{"formula": "TiN(100) with 2 O substituted for each N at 8.4 per nm², from the bare surface", "case": "recoil ejection of Ti from the surface, single recoil event of 15.6 eV, Ti knocked outward at 0° to the surface normal, starting 0.61 Å below the highest atom, 4 Ti-O bonds to the substrate, 0.71 nm² supercell at 0 K", "xc": "r2SCAN molecular dynamics", "kinetic energy of the Ti along the normal (at 6.96 fs) [eV]": 13.65, "kinetic energy of the Ti along the normal (at 14.36 fs) [eV]": 12.52, "kinetic energy of the Ti along the normal (at 20.84 fs) [eV]": 10.87, "kinetic energy of the Ti along the normal (at 29.42 fs) [eV]": 8.26, "kinetic energy of the Ti along the normal (at 39.54 fs) [eV]": 5.63, "kinetic energy of the Ti along the normal (at 49.66 fs) [eV]": 4.03}